Compound & Symmetry & Method & Heat of formation [eV atom⁻¹] \\
\hline
Ba1 Hg2 Na6 & P4/mmm & DFT-r2SCAN & -0.2 \\
Cs3 F9 Pu1 Rb2 & P$\bar{3}$m1 & r2SCAN+U & -3.2 \\